## TaHf3Sc3N8 (No. 166)
r²SCAN results
plasma frequency: 4.81 eV
rms Fermi velocity: 8.51 ×10⁵ m/s
resistivity times mean free path: 18.1 ×10⁻¹⁶ Ω m²
lowest plasma frequency: 4.79 eV
highest plasma frequency: 4.84 eV
resistivity times mean free path along best axis: 17.7 ×10⁻¹⁶ Ω m²

## Zn2CaSrSi2 (No. 164)
r²SCAN results
plasma frequency: 1.60 eV
rms Fermi velocity: 3.50 ×10⁵ m/s
resistivity times mean free path: 84.7 ×10⁻¹⁶ Ω m²
lowest plasma frequency: 0.96 eV
highest plasma frequency: 1.83 eV
resistivity times mean free path along best axis: 69.7 ×10⁻¹⁶ Ω m²

## EuPb2S3 (No. 164)
r2SCAN+rVV10 results
plasma frequency: 0.35 eV
rms Fermi velocity: 1.74 ×10⁵ m/s
lowest plasma frequency: 0.22 eV
highest plasma frequency: 0.40 eV
resistivity times mean free path along best axis: 819 ×10⁻¹⁶ Ω m²
spin polarisation of current: 20 %

## Ni6YP4 (No. 187)
r²SCAN results
plasma frequency: 3.38 eV
rms Fermi velocity: 3.86 ×10⁵ m/s
resistivity times mean free path: 17.5 ×10⁻¹⁶ Ω m²
lowest plasma frequency: 3.03 eV
highest plasma frequency: 3.99 eV
resistivity times mean free path along best axis: 12.9 ×10⁻¹⁶ Ω m²

## Zn3Sc5 (No. 123)
r²SCAN results
plasma frequency: 2.88 eV
rms Fermi velocity: 3.15 ×10⁵ m/s
resistivity times mean free path: 19.8 ×10⁻¹⁶ Ω m²
lowest plasma frequency: 0.88 eV
highest plasma frequency: 3.48 eV
resistivity times mean free path along best axis: 13.8 ×10⁻¹⁶ Ω m²

## Fe3Rh4In (P4/mmm)
r²SCAN results
plasma frequency: 4.37 eV
rms Fermi velocity: 4.07 ×10⁵ m/s
resistivity times mean free path: 16.0 ×10⁻¹⁶ Ω m²
lowest plasma frequency: 4.34 eV
highest plasma frequency: 4.45 eV
resistivity times mean free path along best axis: 15.4 ×10⁻¹⁶ Ω m²

## Bi3Y4Te (No. 139)
r2SCAN+rVV10 results
plasma frequency: 3.36 eV
rms Fermi velocity: 7.22 ×10⁵ m/s
resistivity times mean free path: 31.7 ×10⁻¹⁶ Ω m²
lowest plasma frequency: 3.32 eV
highest plasma frequency: 3.39 eV
resistivity times mean free path along best axis: 30.4 ×10⁻¹⁶ Ω m²

## AgCu6Pt5 (No. 65)
r²SCAN results
plasma frequency: 5.81 eV
rms Fermi velocity: 6.04 ×10⁵ m/s
resistivity times mean free path: 9.76 ×10⁻¹⁶ Ω m²
lowest plasma frequency: 5.37 eV
highest plasma frequency: 6.23 eV
resistivity times mean free path along best axis: 8.61 ×10⁻¹⁶ Ω m²

## Y12MgCu6 (Im-3)
r²SCAN results
plasma frequency: 1.27 eV
rms Fermi velocity: 1.74 ×10⁵ m/s
resistivity times mean free path: 58.2 ×10⁻¹⁶ Ω m²

## GaCuTi (No. 63)
r²SCAN results
plasma frequency: 3.62 eV
rms Fermi velocity: 4.18 ×10⁵ m/s
resistivity times mean free path: 16.5 ×10⁻¹⁶ Ω m²
lowest plasma frequency: 2.17 eV
highest plasma frequency: 4.59 eV
resistivity times mean free path along best axis: 10.6 ×10⁻¹⁶ Ω m²

## In3MgLa5 (No. 193)
r²SCAN results
plasma frequency: 1.57 eV
rms Fermi velocity: 2.06 ×10⁵ m/s
resistivity times mean free path: 44.1 ×10⁻¹⁶ Ω m²
lowest plasma frequency: 1.43 eV
highest plasma frequency: 1.83 eV
resistivity times mean free path along best axis: 33.4 ×10⁻¹⁶ Ω m²

## LaPd4In2Al (R-3m)
r²SCAN results
plasma frequency: 5.20 eV
rms Fermi velocity: 6.38 ×10⁵ m/s
resistivity times mean free path: 12.4 ×10⁻¹⁶ Ω m²
lowest plasma frequency: 3.68 eV
highest plasma frequency: 5.81 eV
resistivity times mean free path along best axis: 9.86 ×10⁻¹⁶ Ω m²